an Si-for-Ga substitution at a Ga dangling bond with three N back-bonds near the interface of SiO2 on polar Al0.25Ga0.75N surfaces (0.5 Å from interface 1 on the Al0.25Ga0.75N side, metal-face Al0.25Ga0.75N(0001) in contact with SiO2) was studied in TASK (remark: one site in one model; a metastable level in HSE06; the carrier is trapped on other atoms nearby; the same calculation in HSE06 missed its lab check), where its transition level above valence band of Al0.25Ga0.75N (0/-1) equals 3.25 eV.
substitutional Al on the Si site near the interface of Si3N4 on the polar faces of Al0.25Ga0.75N (2.6 Å on the a-Si3N4 side of interface 1, Al0.25Ga0.75N(0001) metal face, site bonded to 4 N atoms) was studied in HSE06 (remark: one site in one model; a metastable level; involves a charge at which the stack's own anions bond to each other; the defect moves or rebonds away from this site; not converged with the cell's size; this method missed its lab check), where its transition level above valence band of Al0.25Ga0.75N (+1/0) equals 1.35 eV, its transition level below conduction band of Al0.25Ga0.75N (+1/0) equals 2.37 eV, its transition level above valence band of amorphous Si3N4 (+1/0) equals 0.72 eV and its transition level below conduction band of amorphous Si3N4 (+1/0) equals 3.72 eV.